Computed values

TiSiC2 (P63mc, No. 186), P3m1 ordered phase, 50% dissimilar pairs
functional: hybrid DFT (HSE06)
computed bandgap energy: 2.00 eV

RbKLa2Se4 (C2/m, No. 12)
functional: HSEsol
computed bandgap energy: 3.01 eV

3C-SiC (F-43m)
functional: PBEsol0
computed bandgap energy: 2.94 eV
experiment: band gap 2.36 eV (3C, approximate)

SrTi2B2O7 (R32, No. 155)
functional: r2SCAN0
computed bandgap energy: 1.70 eV

MgZnO2 (R3m, No. 160), -2.4% biaxial strain parallel to (0001)
functional: DFT (PBE)
computed bandgap energy: 1.75 eV
experiment: Mg0.5Zn0.5O (alloy): band gap 4.5 eV (film)

TiCr3O6 (R3), +1.5% shear strain between [1-100] and [0001]
functional: DFT (PBE)
computed bandgap energy: 0.00 eV

ZnB2ZrO6 (R-3, No. 148), in the unit cell of CdB2ZrO6
functional: HSE06@PBE
computed bandgap energy: 5.42 eV

InGaAl2As2Sb2 (Pm, No. 6), -2.4% biaxial strain parallel to (001)
functional: HSE03
remark: doubtful: the step to a band edge, which was taken from another method's bands, may not hold here
computed bandgap energy: 0.00 eV

SrHfO3 (R3m, No. 160), in the unit cell of SrTiO3
functional: GW (G₀W₀@PBE)
computed bandgap energy: 5.77 eV
experiment: unstrained SrHfO3 (cubic perovskite, Pm-3m): band gap 6.1 eV

AlBN2 (Cmm2, No. 35)
functional: hybrid DFT (HSE06)
computed bandgap energy: 3.52 eV

HfSn2S6 (C2/m, No. 12), at 3 gigapascals
functional: DFT (PBEsol)
remark: doubtful: the gap is so narrow that the bands may be crossed or inverted
computed bandgap energy: 0.10 eV

BaCaHf2O6 (P4/mmm, No. 123)
functional: hybrid DFT (HSE06)
computed bandgap energy: 5.23 eV

VMoSe4 (P21/m, No. 11), in the unit cell of WMoSe4
functional: rev-vdW-DF2
computed bandgap energy: 0.00 eV

YInN2 (P4/nmm, No. 129), +0.75% biaxial strain parallel to (001)
functional: HSE06@PBE
computed bandgap energy: 1.70 eV

W4S5Se3 (P1, No. 1)
functional: DFT (LDA)
computed bandgap energy: 0.82 eV

BaCdAsF (P4/nmm), on the lattice of BaCdPF
functional: optB88-vdW
computed bandgap energy: 1.16 eV